Calculated properties

PBE0-D3(BJ)/SMD//B3LYP-D4 run on the aqueous cleavage of the Mo-O bond of MoO2(OH)-OMoO2OH (a cluster model of MoO3) by NH2OH (by its O), 3 further explicit waters, etchant at 1 mol/L, a path on which the metal first binds the new group (remark: this method missed its lab check; the metal has fewer neighbors than in many solids, so may react far more easily than its film; the metal may hold too few waters; ωB97M-V's barriers on metals are below measured ones; forms with a further bridge, which can be much lower, were left out) finished: activation free energy at 25 °C (largest rise from the reactants or any earlier minimum) = 34.2 kJ/mol, common logarithm of the transition-state theory (TST) rate per bond per second in 1 molar etchant at 25 °C = 6.8
DD-r2SCAN run on alpha-quartz SiO2 in P3221, S on O's site next to Sn on Si's site, net spin 0 μB at charge +2 and 1 μB at charge +1, in a metastable form at charge +1 (remark: it has rearranged away from the named sites; one charge is never the lowest (negative U); such values missed their lab check) finished: E_rel (q = +2, from the q = +1 geometry) = 2.04 eV, E_rel (q = +1, from the q = +2 geometry) = 2.29 eV
optB86b-vdW on r2SCAN geometries run on Zr (zirconium) in P63/mmc, Sn diffusion by exchange with a vacancy, on Zr's site, paired with a vacancy of Zr (remark: not checked against measurements) finished: in-plane migration barrier, (001) plane = 0.88 eV, upper-bound activation energy for migration in three dimensions = 1.02 eV, peak energy of the highest impurity–vacancy exchange step, measured from the most strongly bound impurity–vacancy pair = 0.88 eV, vacancy–solute binding energy, positive for attraction = 0.10 eV
LDA on r2SCAN+rVV10 geometries run on substrate-free HfO2 film with a thickness of 6 cation layers, cut parallel to the (111) plane of the polar Pca21 crystal, polar axis c, with 1 × (OH⁻ added on the positive face and H⁺ added on the negative face), doped with 2 Y for Hf and 1 O vacancy per 45 Å² cell, dopants in the outermost cation layer at the polarization's negative face (remark: not checked against measurements; includes a lasting rearrangement of the host; sensitive to the arrangement of H) finished: E_vac offset change vs. undoped film (P+ face minus P− face) = 0.95 eV